DFT results

InGaZnO4 (amorphous, quench rate = 3 K/ps), In atom (neighbours O at 2.07, 2.10, 2.14, 2.19 and 2.27 Å; nearest metal Zn at 3.02 Å; 4.21 Å from the defect) at an O vacancy (charge +1; the missing O was bonded to 1 In, 1 Ga and 1 Zn; nearest metals In at 1.8 Å, Ga at 2.2 Å, Zn at 2.2 Å, Zn at 2.8 Å and Ga at 3.0 Å)
functional: HSE06 on r²SCAN geometries
remark: not checked against measurements; a learned potential made the glass; it may ionize in a larger cell; this method's Ga and In couplings were 30 to 70% too small in two measured radicals; the isotropic part lacks core polarization; this form is never the stable one in HSE06
¹¹⁵In isotropic hyperfine coupling constant: 126 MHz
smallest-magnitude principal value of the ¹¹⁵In hyperfine tensor: 125 MHz
middle eigenvalue of the In-115 hyperfine matrix (ordered by magnitude): 125 MHz
principal value of A(¹¹⁵In) with the largest magnitude: 128 MHz